{"formula": "SbP2O6F2", "sg": "P-3, #147", "xc": "hybrid DFT (HSE06)", "maximum absolute site-projected moment within Sb spheres [μB]": 0.20}